First-principles data

A (10-10) slab of hexagonal InFe3 (P63/mmc, #194) (9.3 Å slab) was studied in SOGGA, where its DOS within ~0.2 eV of E_F equals 0.900 states/eV per atom, its spin polarisation near the Fermi level equals -35.87 % and its maximum local spin moment equals 2.609 μB.